According to r2SCAN, the (10-10) face of Mo2W3Nb4 (P-3m1, trigonal) (3.9 Å thick film) has a calculated band gap of 0.00 eV.

At the r2SCAN level, Zn4ScCa (F-43m, cubic) shows a lattice constant a of 7.540 Å.

According to LDA, Ni on the P site (Ni_{P}) in Zn2PN3 (Cmc2_1, orthorhombic) (with 25% nickel) has a net spin moment of the cell of 0.999 μB and a largest spin moment on one atom of 0.501 μB.

At the r2SCAN level, the (11-20) surface of HfN (P63/mmc) (6.3 Å film) shows a work function of 3.62 eV. As measured, HfN (Fm-3m) has a work function of 3.7 eV.

At the CHGNet 0.3.0 (machine-learned potential) level, ZnNiY2O6 (R-3, rhombohedral) shows a shear modulus (Hill average) of 45.54 GPa, a Young's modulus (Hill average) of 124.7 GPa, an elastic constant C11 of 235.5 GPa, an elastic constant C12 of 159.3 GPa, an elastic constant C13 of 110.3 GPa and an elastic constant C33 of 212.9 GPa.

At the r2SCAN+D3(BJ) level, In substituting for Si in MgZnSiO4 (C2/m) (1 in 4) shows a net spin moment of the cell of 1 μB and a largest spin moment on one atom of 0.272 μB.

At the r2SCAN level, W5MoN6 (P3m1) shows a lattice constant a of 2.906 Å and a lattice constant c of 19.17 Å.

At the rVV10 level, Au on the Ta site (Au_{Ta}) in TaS2 (R-3m, rhombohedral) (substitution level 1/8) shows a density of states within about 0.4 eV of the Fermi level of 0.481 states/eV per atom.

At the MS0 level, the neutral vanadium vacancy (Vac_{V}) in AlCr4V (F-43m, cubic) (pure-element reservoirs, 24-atom supercell) shows a formation energy of 4.79 eV.

According to PBEsol, AgAuHf (P4/mmm, tetragonal) has a volume of 17.9 Å³ per atom.

At the optB86b-vdW level, GaAl2Ir3Sr3Ba3 (Cm, monoclinic) (remark: doubtful: it includes the strain energy of another functional's geometry) shows an energy of mixing from BaSrIrGa and BaSrIrAl in the R3m structure of -1.526 meV/atom.

At the PBEsol level, the neutral Al vacancy (V_{Al}) (next to 4 Al, 4 Ta and 4 Ti) in Al3TaTi2 (Cmmm, orthorhombic) (36-atom host supercell) shows a density of states within about 0.4 eV of the Fermi level of 0.716 states/eV per atom.